Compound & Space group & Case & Theory & Result \\
\hline
Ba3In2MoO9 & P-3m1 & - & HSE06 & computed E_gap 3.01 eV \\
Sc-Os-Pd compound Sc2OsPd & Fm-3m, no. 225 & - & a learned potential, which relaxed it where DFT didn't & MLIP-relaxed volume 16.78 Å^3/atom; formation energy ΔEf predicted by a machine-learned interatomic potential (MLIP) for its own relaxed structure -0.709 eV/atom; energy above hull after MLIP-only relaxation 50 meV per atom \\
K2LiCoH6 (potassium lithium cobalt hydride) & P-3m1, no. 164 & - & r2SCAN & computed E_gap 2.56 eV \\
tetragonal YOCl & - & - & HSE06, of the electrons alone, at long wavelengths & optical birefringence 0.062; refractive index 1.960 \\
K3LiTi2O6 & C2/m & - & HSE06 & computed E_gap 4.88 eV \\
Li-Pt compound Li5Pt2 & P4/mbm, no. 127 & - & LDA & computed E_gap 0.00 eV \\
Rb6Cd8O11 (rubidium cadmium oxide) & C2/c, no. 15 & - & r2SCAN & ΔHf -1.22 eV/atom \\
LiNa2SbSe3 & Pna21, no. 33 & - & r2SCAN+rVV10 & ΔHf -0.97 eV/atom \\
Ra2TiO4 & P21/c & temperature: 300 & Boltzmann equation in r2SCAN & isotropic average of the lattice thermal conductivity at room temperature at the r2SCAN level 0.86 W m-1 K-1; smallest principal value of the lattice thermal conductivity tensor at room temperature from the Boltzmann transport equation with r²SCAN 0.72 W m-1 K-1; ratio of largest to smallest principal lattice thermal conductivity at room temperature from the phonon Boltzmann equation at the r²SCAN level 1.47; ⟨Γ/ω⟩ (phonon BTE, r2SCAN, 300 K) 7.2 %; coherence fraction κC/(κP + κC) at room temperature from r2SCAN BTE calculations 37 % \\
AcTh2 & I4/mmm & - & isotropic Eliashberg theory in PBEsol & superconducting critical temperature Tc from the isotropic Eliashberg equations 5.9 K \\
Li2TiWO6 (lithium titanium tungsten oxide) & Pc, no. 7 & - & HSE06 & computed minimum direct band gap 4.23 eV; computed Eg (with SOC) 4.19 eV \\
CaAc2Te7 (calcium actinium telluride) & Pmmn, no. 59 & - & r2SCAN+rVV10 & average volume per atom 33.9 Å^3/atom \\